Calculated properties

r2SCAN predicts that Hf₀.₅Zr₀.₅O₂:Sr (Pca2₁, 3.12% cation-site substitution, 1.56% of O sites vacant for charge balance) ((111) film at +1% biaxial strain, one quasi-random Zr16Hf15SrO63 cell, single domain, axis 1 the long one and 3 along the polarization as counted from fluorite) (remark: not checked against measurements) has a piezoelectric constant d33,f of a clamped film (along its normal) of -2.28 pm/V.